When a two-dimensional crystal of WMo2SeS5 is calculated with PBEsol, the ⟨d_NN⟩ is 2.406 Å, the geometric thickness (center to center of the outermost atoms) is 3.282 Å, the lattice parameter a is 5.477 Å, the b is 9.486 Å, the mean Mo–neighbor distance (6 nearest neighbors) is 2.415 Å and the mean W–neighbor distance (6 nearest neighbors) is 2.415 Å.
When the (11-20) surface of PdNi (R-3m) (6.7 Å film) is calculated with PBE, the ⟨d_NN⟩ is 2.520 Å, the separation of the film's two opposite outermost atomic planes is 5.444 Å and the shortest interatomic contact is 2.406 Å.